Simulation summary

Within PBEsol, Reuss's bound at 300 K, Yb2NiAg2Zn4 (space group Cm) is found to have a Reuss bulk modulus at 300 K by PBEsol of 82 GPa.